RPBE run on grain-boundary diffusion of Si along the Σ11 (113)[11̄0] symmetric tilt boundary of fcc Al (remark: the same calculation in r2SCAN missed its lab check) finished: segregation energy relative to the most stable site in bulk Al (negative = favourable) = -0.11 eV